With r2SCAN with HSE06 band edges, we obtain for Ca_Hf in Ca2HfO4 (Pbam, orthorhombic) (remark: further charges may be stable) a number of unpaired spins in charge state -1 of 1 and a number of unpaired spins in charge state -2 of 0.00.

Calculations on N_Te in defect chalcopyrite zinc gallium telluride with r2SCAN+rVV10 with HSE06 band edges (remark: further charges may be stable) yield a number of unpaired spins in charge state 0 of 1 and a number of unpaired spins in charge state -1 of 0.00.

With r2SCAN with HSE06 band edges, we obtain for P_S in monoclinic digallium trisulfide (site 4a: 0.36 0.41 0.12) a number of unpaired spins in charge state +1 of 0.00, a number of unpaired spins in charge state 0 of 1 and a number of unpaired spins in charge state -1 of 0.00.

With r2SCAN with HSE06 band edges, we obtain for P on N's site in BeCN2 (I-42d) (remark: further charges may be stable) a number of unpaired spins in charge state +4 of 0.00, a number of unpaired spins in charge state +2 of 0.00, a number of unpaired spins in charge state +1 of 1, a number of unpaired spins in charge state 0 of 0.00 and a number of unpaired spins in charge state -2 of 0.00.

Calculations on N_Te in In2Se3TeZn (P1, triclinic) with r2SCAN+rVV10 with HSE06 band edges (remark: further charges may be stable) yield a number of unpaired spins in charge state 0 of 1 and a number of unpaired spins in charge state -1 of 0.00.

With r2SCAN with HSE06 band edges, we obtain for Y_Ca in zircon-type calcium chromate(VI) (remark: further charges may be stable; Its formation energy is below zero at every Fermi level, so either the crystal takes up this defect in bulk, or a competing phase that would limit it isn't listed) a number of unpaired spins in charge state +1 of 0.00 and a number of unpaired spins in charge state 0 of 1.

Calculations on Li on Mg's site in MgCdSe2 (R3m) with r2SCAN+rVV10 with HSE06 band edges (remark: further charges may be stable) yield a number of unpaired spins in charge state 0 of 1 and a number of unpaired spins in charge state -1 of 0.00.

With r2SCAN+rVV10 with HSE06 band edges, we obtain for V_Zn in ordered Cd0.5Zn0.5Te (I-42d, tetragonal) a number of unpaired spins in charge state 0 of 0.00, a number of unpaired spins in charge state -1 of 1 and a number of unpaired spins in charge state -2 of 0.00.

With r2SCAN with HSE06 band edges, we obtain for Au_i in IGZO (R3m, rhombohedral) (remark: further charges may be stable) a number of unpaired spins in charge state +3 of 0.00, a number of unpaired spins in charge state +2 of 1 and a number of unpaired spins in charge state +1 of 0.00.

With r2SCAN with HSE06 band edges, we obtain for Zn_Si in beta-trisilicon tetranitride (remark: further charges may be stable) a number of unpaired spins in charge state 0 of 2, a number of unpaired spins in charge state -1 of 1 and a number of unpaired spins in charge state -2 of 0.00.

Calculations on Zn_Sn in wurtz-kesterite Li2Se4SnZn with r2SCAN with HSE06 band edges (remark: further charges may be stable) yield a number of unpaired spins in charge state +2 of 0.00, a number of unpaired spins in charge state 0 of 0.00, a number of unpaired spins in charge state -1 of 1 and a number of unpaired spins in charge state -2 of 0.00.

With r2SCAN+rVV10 with HSE06 band edges, we obtain for F_O in divanadium pentoxide (C2/m, monoclinic) (Wyckoff 4i, at 0.15 0 0.48 in direct coordinates) (remark: further charges may be stable) a number of unpaired spins in charge state +1 of 0.00 and a number of unpaired spins in charge state 0 of 1.